optB88-vdW//r2SCAN+rVV10 run on methyl-functionalized amorphous SiO2 (model of SiOCH) with 2.8 Si-CH3/nm² and 1.4 OH/nm², inhibitor layer of (dimethylamino)dimethyl(3,3,3-trifluoropropyl)silane (bound by SiMe2(C2H4CF3)(NMe2) + H* → SiC5H10F3* + C2H7N), 1.45 nm² cell (remark: r2SCAN+rVV10 missed its lab check on layers' densities and losses; another form might fill its gaps; one patch of a glass that a learned potential made; the slab may have a lower form) finished: saturation coverage (until sites run out or further molecules gain over 0.5 eV less than the first) = 0.7 molecules per nm²